First-principles data

| Crystal | Symmetry | Case | Functional | Remark | Result |
|---|---|---|---|---|---|
| tetragonal barium titanate | P4mm | Fe substitutional on Ti, growth conditions chosen to minimise the dopant's formation energy, chemical potentials of -3.16 eV (Fe) and -8.88 eV (Ti) referenced to the elements | r²SCAN with HSE06 band edges | the perfect host is probably unstable at 0 K; not checked against measurements | ΔEf(q = +1) with the Fermi energy at the VBM -0.44 eV; ΔEf(q = 0) with the Fermi energy at the VBM 0.69 eV; ΔEf(q = -1) with the Fermi energy at the VBM 1.85 eV; ΔEf(q = -2) with the Fermi energy at the VBM 4.61 eV; formation energy with the Fermi level at midgap 0.20 eV |
| vapor-phase Nb(OH)3 splitting into neutral Nb(OH)2 and OH fragments | - | - | CCSD(T)//ωB97X-D3(BJ) | not checked against measurements; a ground state's spin is unsure | 0 K bond dissociation energy 4.59 eV |
| silylation channel of the gas-phase MoO2F2 + SiH4 reaction leading to MoO2(SiH3)F + HF | - | - | ωB97M-V//ωB97X-D3(BJ) | not checked against measurements | ΔH‡(298 K) relative to separated reactants on the singlet surface 168.7 kJ mol⁻¹ |
| clean strained-Si (001) surface (2×1, −1.5% in-plane strain) | - | reaction PH3(g) → PH2* + H* (dissociative adsorption) at the two atoms of one dimer (bare Si and bare Si), 2.29 nm² surface cell | rev-vdW-DF2//r²SCAN+rVV10 | not checked against measurements | adsorption energy of the reactant before it reacts (negative values mean binding) -1.14 eV; energy of reaction, from isolated reactants to product -2.11 eV |